{"compound": "BaDyCuTe3", "space_group": "Cmcm", "system": "Cu vacancy (V_{Cu}) diffusion, ion charge: 1, path: the easiest that leads in all three directions", "method": "r²SCAN+rVV10 on a learned potential's paths", "migration barrier in all three directions [eV]": 1.89}
{"compound": "Y5InGe2", "space_group": "I4/mcm", "system": "Y vacancy (V_{Y}) diffusion, path: the easiest that leads in all three directions", "method": "r²SCAN on a learned potential's paths", "migration barrier in all three directions [eV]": 1.31}
{"compound": "TiMoAl6", "space_group": "P4/mmm", "system": "Al diffusing interstitially, path: the easiest that leads in all three directions", "method": "r²SCAN on a learned potential's paths", "migration barrier in all three directions [eV]": 1.55}
{"compound": "RuAl2", "space_group": "Fddd", "system": "Al vacancy (V_{Al}) diffusion, path: the easiest that leads in all three directions", "method": "r²SCAN on a learned potential's paths", "migration barrier in all three directions [eV]": 0.61}
{"compound": "rhombohedral Bi2Te3", "space_group": "R-3m", "system": "Bi vacancy (V_{Bi}) diffusion, ion charge: 3, path: the easiest that leads in all three directions", "method": "r²SCAN+rVV10 on a learned potential's paths", "migration barrier in all three directions [eV]": 1.80}
{"compound": "brookite TiO2", "space_group": "Pbca", "system": "O migration by the vacancy mechanism, charge: -2, path: the easiest that leads in all three directions", "method": "r²SCAN on a learned potential's paths", "migration barrier in all three directions [eV]": 1.58}
{"compound": "Zr2TiN", "space_group": "Immm", "system": "N migration by the vacancy mechanism, path: the easiest that leads in all three directions", "method": "r²SCAN on a learned potential's paths", "migration barrier in all three directions [eV]": 2.55}
{"compound": "Sr2CoSbO6", "space_group": "C2/m", "system": "O vacancy (V_{O}) diffusion, ion charge: -2, path: the easiest that leads in all three directions", "method": "r²SCAN+U on a learned potential's paths", "migration barrier in all three directions [eV]": 0.81}
{"compound": "RbThSe2F", "space_group": "P2_1/m", "system": "Rb vacancy (V_{Rb}) diffusion, ion charge: 1, path: the easiest that leads in all three directions", "method": "r²SCAN+rVV10 on a learned potential's paths", "migration barrier in all three directions [eV]": 1.41}
{"compound": "BaSr2Ag4", "space_group": "Immm", "system": "Ag migration by the vacancy mechanism, path: the easiest that leads in all three directions", "method": "r²SCAN on a learned potential's paths", "migration barrier in all three directions [eV]": 1.60}
{"compound": "orthorhombic Mo2NiB2", "system": "B diffusing interstitially, path: the easiest that leads in all three directions", "method": "r²SCAN on a learned potential's paths", "migration barrier in all three directions [eV]": 1.66}
{"compound": "Ni3Sn-type ZrNi3", "system": "Ni vacancy (V_{Ni}) diffusion, path: the easiest that leads in all three directions", "method": "r²SCAN on a learned potential's paths", "migration barrier in all three directions [eV]": 2.32}